Computed values

potassium indium iodide KInI3 (R3)
functional: WC
me*: 0.33 mₑ

Lu2CCl2 (P-3m1), on the lattice of Sc2CCl2
functional: rVV10
me*: 0.31 mₑ

beryllium zinc selenide BeZnSe2 (Cm), +0.8% uniaxial strain along [010]
functional: DFT-r2SCAN
me*: 0.19 mₑ

SrNb2O6 (P-31m), at 7.5 GPa
functional: GLLB-SC
me*: 1.87 mₑ

Au2HgSiSe4 (Pmn21)
functional: TPSS
me*: 0.37 mₑ

mercuric cyanamide (HgCN2) (P21/c), at 8 GPa
functional: optB88-vdW
me*: 0.57 mₑ

magnesium zinc sulfide Mg4ZnS5 (R3m)
functional: vdW-DF2
me*: 0.24 mₑ

magnesium diarsenate (Mg2As2O7) (P-1)
functional: DFT (LDA)
me*: 0.41 mₑ

YTaN2O (P21/c)
functional: DFT-PBEsol
me*: 0.54 mₑ

beryllium arsenide BeAs2 (C2/c), -1.6% biaxial strain in the (001) plane
functional: LAK
remark: doubtful
me*: 0.41 mₑ

C3Br3N3 (C2/c), on the lattice of C3Cl3N3
functional: r2SCAN+D3(BJ)
me*: 1.52 mₑ

skippenite (Bi2Se2Te) (R-3m), +2.4% uniaxial strain along [0001]
functional: mBJ
me*: 0.18 mₑ

Si6H18F2N2Pd (C2/m)
functional: r2SCAN+rVV10
me*: 1.32 mₑ

CsAuZnSe2 (Cmme)
functional: r2SCAN+D4
remark: doubtful
me*: 0.35 mₑ

MgPb3Se2Te2 (R3m), -1% biaxial strain in the (10-10) plane
functional: DFT-r2SCAN
me*: 0.23 mₑ

cadmium mercury telluride Cd3HgTe4 (Fmm2), +1.5% uniaxial strain along [110], other dimensions held
functional: DFT-HSE06
me*: 0.07 mₑ

W3MoSe6Te2 (Pmm2), +2.25% shear strain between [010] and [001]
functional: optB88-vdW
me*: 0.63 mₑ

Sc6O6SeS2 (P-31m)
functional: DFT-r2SCAN
me*: 0.80 mₑ

MnGeF6 (P-1)
functional: DFT-PBEsol
me*: 0.61 mₑ

Zn2TeSe (P-4m2)
functional: PBEsol+U+D4
me*: 0.09 mₑ

calcium lanthanum aluminum sulfide CaLaAlS4 (P21/m)
functional: DFT-PBEsol
me*: 0.54 mₑ

Tl2S5 (C2/m), on the lattice of Tl2Se5
functional: DFT-PBEsol
remark: doubtful
me*: 0.36 mₑ

CsRbI2O6 (Pm)
functional: mBJ
me*: 0.65 mₑ

Ga4Se3S (Cm), +0.75% shear strain between [010] and [100]
functional: PBEsol+D3(BJ)
me*: 0.14 mₑ